Computed values

- ordered AgGaTe0.5Se1.5 (C2), magnesium-for-gallium substitution, at the chemical potential limit most favorable to the defect: r2SCAN+rVV10 with HSE06 band edges defect formation energy of the 0 charge state for E_F at the valence band edge 1.30 eV, defect formation energy of the -1 charge state for E_F at the valence band edge 1.34 eV
- wurtzite GaSb, nitrogen-for-antimony substitution, at the chemical potential limit most favorable to the defect: r2SCAN+rVV10 with HSE06 band edges defect formation energy of the 0 charge state for E_F at the valence band edge 2.45 eV
- ICl3 (P21/c), Se on Cl's site, site 4e at 0.29 0.08 0.32, in equilibrium with the phases into which the crystal would decompose: r2SCAN+rVV10 with HSE06 band edges defect formation energy of the +1 charge state for E_F at the valence band edge 2.33 eV, defect formation energy of the 0 charge state for E_F at the valence band edge 3.29 eV, defect formation energy of the -1 charge state for E_F at the valence band edge 4.95 eV
- antiperovskite Ca3SnO (Pm-3m), lithium-for-calcium substitution, at the chemical potential limit most favorable to the defect: r2SCAN with HSE06 band edges defect formation energy of the 0 charge state for E_F at the valence band edge 0.26 eV, defect formation energy of the -1 charge state for E_F at the valence band edge 0.26 eV
- ordered CdSnSb0.5P1.5 (C2), antimony-on-phosphorus antisite defect, Wyckoff position 4c at (0.25, 0.27, 0.74), growth conditions giving the defect its lowest formation energy: r2SCAN+rVV10 with HSE06 band edges defect formation energy of the 0 charge state for E_F at the valence band edge 0.09 eV
- Ca(OH)Cl (P63mc), Cl on O's site, in the growth that favours it most: r2SCAN with HSE06 band edges defect formation energy of the +1 charge state for E_F at the valence band edge -1.24 eV, defect formation energy of the 0 charge state for E_F at the valence band edge 3.63 eV, defect formation energy of the -1 charge state for E_F at the valence band edge 7.08 eV
- Cd3Se2S (Cc), indium-for-cadmium substitution, 4a position (0.0, 0.24, 0.51), optimal growth conditions for forming this defect: r2SCAN+rVV10 with HSE06 band edges defect formation energy of the +1 charge state for E_F at the valence band edge -1.35 eV, defect formation energy of the 0 charge state for E_F at the valence band edge 0.32 eV
- CuInSeS (Cc), sulfur-on-selenium antisite defect, at the chemical potential limit most favorable to the defect: r2SCAN with HSE06 band edges defect formation energy of the 0 charge state for E_F at the valence band edge 0.05 eV
- Föppl-structure Li2O2, missing oxygen atom, μ_i fixed by the host's decomposition phases: r2SCAN with HSE06 band edges defect formation energy of the 0 charge state for E_F at the valence band edge 0.66 eV
- SrLaSbTe (R3m), missing strontium atom, at the chemical potential limit most favorable to the defect: r2SCAN+rVV10 with HSE06 band edges defect formation energy of the +4 charge state for E_F at the valence band edge 2.69 eV, defect formation energy of the +3 charge state for E_F at the valence band edge 2.23 eV, defect formation energy of the +2 charge state for E_F at the valence band edge 1.93 eV, defect formation energy of the +1 charge state for E_F at the valence band edge 2.66 eV, defect formation energy of the 0 charge state for E_F at the valence band edge 2.98 eV, defect formation energy of the -2 charge state for E_F at the valence band edge 3.19 eV
- YMgAlSe4 (Imma), silicon-for-aluminum substitution, at the chemical potential limit most favorable to the defect: r2SCAN+rVV10 with HSE06 band edges defect formation energy of the +1 charge state for E_F at the valence band edge -0.39 eV, defect formation energy of the 0 charge state for E_F at the valence band edge 0.99 eV, defect formation energy of the -1 charge state for E_F at the valence band edge 2.69 eV
- SrCa5S6 (C2/m), Li on Ca's site, site 4g at 0 0.33 0, in the growth that favours it most: r2SCAN with HSE06 band edges defect formation energy of the +1 charge state for E_F at the valence band edge 1.29 eV, defect formation energy of the 0 charge state for E_F at the valence band edge 1.43 eV, defect formation energy of the -1 charge state for E_F at the valence band edge 1.89 eV
- NaCdAs (Pnma), carbon-for-arsenic substitution, at the chemical potential limit most favorable to the defect: r2SCAN with HSE06 band edges defect formation energy of the 0 charge state for E_F at the valence band edge 3.73 eV, defect formation energy of the -1 charge state for E_F at the valence band edge 3.78 eV
- M-type LuTaO4 (C2/c), hydrogen interstitial defect, at the chemical potential limit most favorable to the defect: r2SCAN with HSE06 band edges defect formation energy of the +1 charge state for E_F at the valence band edge -1.83 eV, defect formation energy of the -1 charge state for E_F at the valence band edge 6.22 eV
- CdGaSbSe (R3m), N on Se's site, in the growth that favours it most: r2SCAN+rVV10 with HSE06 band edges defect formation energy of the 0 charge state for E_F at the valence band edge 2.21 eV, defect formation energy of the -1 charge state for E_F at the valence band edge 2.23 eV
- Rb2TbYO4 (P-3m1), hydrogen interstitial defect, at the chemical potential limit most favorable to the defect: r2SCAN with HSE06 band edges defect formation energy of the +1 charge state for E_F at the valence band edge -1.45 eV, defect formation energy of the -1 charge state for E_F at the valence band edge 5.68 eV